{"compound": "Sn2ZrPtS8", "system": "sheet", "method": "HSE06", "valence band maximum below the vacuum level [eV]": 7.0}
{"compound": "NaBeAs", "space_group": "P63/mmc", "system": "(11-20) surface, 3.8 Å film", "method": "r2SCAN", "specific surface energy [J m-2]": 0.8}
{"compound": "MoWS₃Te", "space_group": "P3m1, trigonal", "system": "neutral Te-on-Mo antisite (Te_{Mo}), 24 atoms/cell", "method": "PBE+D3(BJ)", "average outward movement of the atoms coordinating the defect site [Å]": 0.212, "largest host-atom relaxation distance [Å]": 0.294}
{"compound": "Ga₂CdZn₂GeO₈", "space_group": "Cm, monoclinic", "method": "PBE0@PBE", "theoretical band gap [eV]": 3.0}
{"compound": "TiNbSi4", "space_group": "F222", "system": "(110) surface, 8.3 Å film", "method": "PBEsol", "average nearest-neighbour interatomic distance [Å]": 2.509, "distance between the top and bottom atomic planes of the slab [Å]": 7.205, "closest atom–atom distance [Å]": 2.469}
{"compound": "AlNbO4", "space_group": "Pbcn", "system": "(010) surface, 11.3 Å film", "method": "r2SCAN", "specific surface energy [J m-2]": 1.2}
{"compound": "Ge3SSeTe", "space_group": "Cm", "method": "PET-OMAD-S (machine-learned potential)", "lowest zone-center optical phonon frequency (negative if imaginary) [cm⁻¹]": 66.58}
{"compound": "In₃P₂As", "space_group": "Pmm2, orthorhombic", "system": "substitutional Sn on the P site (Sn_{P}) (site 3 of 3), 1 out of 8", "method": "HSE06", "remark": "doubtful", "total magnetization of the cell [Bohr magnetons]": 0.005, "largest atomic spin magnetic moment [Bohr magnetons]": 0.000}
{"compound": "beta-Ga2O3", "space_group": "C2/m", "method": "GW (G0W0@PBE)", "theoretical band gap [eV]": 3.7, "experiment": "band gap 4.9 eV (bulk)"}
{"compound": "Ga₂Zr₃", "space_group": "P4/mbm, tetragonal", "system": "(100)-oriented surface, 3.6 Å thick film", "method": "LDA", "vacuum work function [eV]": 4.1}
{"compound": "AlCo₃Fe₂", "space_group": "P4/mmm, tetragonal", "method": "EAM (force field)", "elastic stiffness coefficient c44 [GPa]": 103.1}
{"compound": "cadmium(II) oxide", "space_group": "F-43m, cubic", "system": "(110)-oriented surface, 10.8 Å thick film", "method": "PBE+SOC", "electron affinity χ [eV]": 4.9}
{"compound": "rocksalt cadmium(II) sulfide", "system": "(110)-oriented surface, 13.3 Å thick film", "method": "HSE06", "theoretical lowest direct bandgap [eV]": 0.845, "experiment": "bulk CdS (wurtzite, P63mc): band gap 2.45 eV (direct)"}
{"compound": "PtCoSi₂", "space_group": "Pmc2₁, orthorhombic", "method": "r2SCAN", "average DOS within approximately ±0.2 eV of the Fermi level [states/eV per atom]": 0.196}
{"compound": "double perovskite strontium copper tellurate", "method": "PBE", "theoretical max. energy gap near EF [eV]": 0.939, "theoretical HOMO-LUMO gap [eV]": 0.000}
{"compound": "Ni₅CoPt₈Fe₂", "space_group": "I-42m, tetragonal", "method": "PBE", "formation energy per atom [eV per atom]": -0.1}